r²SCAN+rVV10 with PBEsol's Born charges and ε∞ run on perovskite modification of RbTaO3, stress-free, space group Amm2, pseudocubic axes a ≤ b ≤ c, single domain at 0 K and fixed strain (remark: this method missed its lab check; a very soft mode makes the permittivity uncertain along one axis; functionals disagree over twofold along one direction; functionals disagree on whether it's polar; the cell is polar, so this may be a frozen ferroelectric's response; one mode may be slightly unstable; the soft mode is very sensitive to the pseudopotentials) finished: b-axis static dielectric constant = 76.6, static permittivity parallel to the c axis = 76.6